DFT (r2SCAN) predicts that Sr4Ca8Mg [C2/m] has a Vzz at the Mg nucleus of 0.33 ×10²¹ V/m², a Mg quadrupolar asymmetry parameter ηQ of 0.41, a magnitude of CQ(Mg) of 1.59 MHz and a frequency of the uppermost Mg NQR line of 0.463 MHz.